Calculated properties

Q: What does PET-OMAD-S (machine-learned potential) give for SnCuLiTe$_3$ in P2$_1$/m?
A: The formation energy is -0.3 eV per atom.

Q: What does PBEsol give for Sn$_4$AuNi$_2$ in R-3m (at 8 GPa)?
A: The density of states within about 0.2 eV of the Fermi level is 0.323 states/eV per atom.

Q: What does r²SCAN give for Mo$_4$Cr$_3$Nb$_2$ in P-3m1?
A: The formation energy is 0.1 eV per atom.

Q: What does r2SCAN+rVV10 give for Si$_2$H$_2$Cl$_4$ in P2$_1$/c (remark: doubtful)?
A: The hole mass (harmonic mean over directions) is 6.054 m_e.